rev-vdW-DF2 predicts that the reaction 2 NH2* → NH3* + NH* on N/Ti-terminated TiN(100) has a breaking N-H bond distance at the TS of 1.29 Å, a r(N···H) of the newly forming bond in the transition structure of 1.34 Å, a modulus of the imaginary harmonic frequency of the transition structure on a rigid slab of 1142 cm⁻¹, a Bader charge on the adsorbate in the transition state (net) of -0.95 e and a ZPE difference between transition state and initial state of -0.08 eV.